Simulation summary

When an isolated [0001] wire in vacuum, 0.65 nm in diameter, of Ta<sub>2</sub>N (space group P-3m1) (12-atom Ta<sub>8</sub>N<sub>4</sub> repeat unit) is calculated with PBEsol on rescaled r2SCAN geometries, the maximum atomic magnetic moment is 0.08 μB, the minimum local magnetic moment (negative if antiparallel to the largest) is -0.01 μB and the summed site magnetic moments Σm_i per 12-atom cell is 0.17 μB.
We ran rev-vdW-DF2 on the band of the antisymmetric Si-N stretch of NH bonded to two Si (one mode per cell) at the reacting site after the step Ru(dmbd)(CO)3 → Ru(dmbd)(CO)2* + CO (dmbd = 2,3-dimethylbutadiene) on β-Si3N4(0001) with 6.0 NH2 and 6.0 NH per nm² (1.5 nm² cell) (remark: the product may have lower forms) and found that its average length of the bonds undergoing the stretching vibration is 1.718 Å.
When palladium replacing zirconium (PdZr) in HfZrO<sub>4</sub> (space group Cmmm) (using elemental reference phases for the atomic chemical potentials) is calculated with rev-vdW-DF2 with HSE06 band edges (remark: not checked against measurements), the defect formation energy E^f for a mid-gap Fermi level is 9.79 eV and the stable charge state q at midgap E<sub>F</sub> is -1 e.
When non-polar orthorhombic (Pbcn) Hf0.75Zr0.25O2 with Al on 6.25% of the cation sites and compensating vacancies on 1.56% of the O sites (stress-free, one quasi-random Hf23Zr7Al2O63 cell) is calculated with HSE06 on r2SCAN+rVV10 geometries (remark: not checked against measurements), the energy referenced to the polar Pca21 structure is 4.6 meV per formula unit.